Simulation summary

[RPA@r2SCAN] boron monoselenide (BSe) (P3̄m1): relative energy vs. the R3̄m polymorph = 6.13 meV atom⁻¹
[DFT-r2SCAN] ordered MgS₀.₅Se₀.₅ (I4̄2d): relative energy vs. the R3̄m polymorph = 0.94 meV atom⁻¹